{"compound": "SbP3", "space_group": "P1", "method": "r2SCAN+D3(BJ)", "mean atomic volume [Å³/atom]": 22.6}
{"compound": "LaIr2Zn2B", "space_group": "P4/mmm", "method": "mBEEF", "mean atomic volume [Å³/atom]": 16.2}